Simulation summary

[PBEsol+DMFT] NiLaO3 (010) (space group C2/c), 8.2 Å slab: largest long-lived d-shell local moment in the paramagnetic state = 0.811 Bohr magnetons, maximum instantaneous local moment of a d shell = 1.381 Bohr magnetons, quasiparticle mass enhancement 1/Z = 4.767
[PBEsol+DMFT] ZnIr2Fe (space group P4/mmm), Mn-for-Ir substitution (Mn_Ir), 1/16 substitution: largest long-lived d-shell local moment in the paramagnetic state = 3.148 Bohr magnetons, maximum instantaneous local moment of a d shell = 3.398 Bohr magnetons
[PBEsol+DMFT] CuNi4La (space group P-6m2), Au-for-Cu substitution (Au_Cu), 1/6 substitution: largest long-lived d-shell local moment in the paramagnetic state = 0.178 Bohr magnetons, maximum instantaneous local moment of a d shell = 1.019 Bohr magnetons
[PBEsol+DMFT] Co2NiGe2 (11-20) (space group P-6m2), 3.9 Å slab (remark: not the ground state): largest long-lived d-shell local moment in the paramagnetic state = 0.723 Bohr magnetons, maximum instantaneous local moment of a d shell = 1.546 Bohr magnetons, quasiparticle mass enhancement 1/Z = 2.149
[PBEsol+DMFT] GaCrTaC (11-20) (space group P-3m1), 4.5 Å slab: largest long-lived d-shell local moment in the paramagnetic state = 0.778 Bohr magnetons, maximum instantaneous local moment of a d shell = 2.095 Bohr magnetons, quasiparticle mass enhancement 1/Z = 1.533
[PBEsol+DMFT] Ni8Cu (space group I4/mmm): largest long-lived d-shell local moment in the paramagnetic state = 0.325 Bohr magnetons, maximum instantaneous local moment of a d shell = 1.035 Bohr magnetons, quasiparticle mass enhancement 1/Z = 2.276
[PBEsol+DMFT] CuSrO4 (001) (space group P-1), 12.2 Å slab: largest long-lived d-shell local moment in the paramagnetic state = 0.018 Bohr magnetons, maximum instantaneous local moment of a d shell = 0.817 Bohr magnetons, quasiparticle mass enhancement 1/Z = 1.010
[PBEsol+DMFT] Ni3Fe5 (space group R3m): largest long-lived d-shell local moment in the paramagnetic state = 2.045 Bohr magnetons, maximum instantaneous local moment of a d shell = 2.479 Bohr magnetons